Fe5CoRh2 intermetallic in P4_2/mmc, #131 was studied in DFT-PBEsol, where its magnetic moment equals 2.22 μ_B/atom.
the magnesium niobium sulfide MgNb2S4 in Pnnm, #58 was studied in DFT-HSE06, where its ΔEf equals -1.42 eV per atom.
the barium cobalt carbide Ba3CoC4 in C2/m, #12 was studied in DFT (LDA), where its DOS within ~0.2 eV of EF equals 0.438 states/eV per atom.
Within DFT-r2SCAN, Mg2ZnBN3 in P6_3/mmc, #194 (biaxial ε∥ = -1.5%, (0001) plane) is found to have a hole effective mass mh* harmonically averaged over directions of 0.469 m_e, a total energy per atom referenced to zero strain of 4.931 meV per atom and a half-trace of the in-plane stress tensor (compression negative) of -4.290 GPa.